Computed values

r2SCAN predicts that H at an interstitial site in amorphous InGaZnO$_4$ formed by cooling at 3 K/ps (168-atom supercell, sample 8) (remark: a learned potential made the glass; not checked against measurements; the RPA puts such levels lower in energy) has a transition level below conduction band (+1/-1, between each charge's most stable site, counting only the hydride at -1) of -0.94 eV and a transition level below conduction band (+1/-1, between each charge's most stable site) of -0.91 eV.